[r²SCAN] rhombohedral Th₃PaO₈ in R-3m: largest atomic moment = 0.70 μB
[PBE] SrLa2ZnO5 in I4/mcm: density = 6.22 g/cm³, energy above competing phases = 58 meV/atom, cohesive energy = 5.74 eV/atom
[r2SCAN+rVV10] rhombohedral CsInO₂ in R-3m: net moment = 0.00 μB per atom
[r²SCAN] Th2TaVN6 in P21/c: net moment = 0.00 μB per atom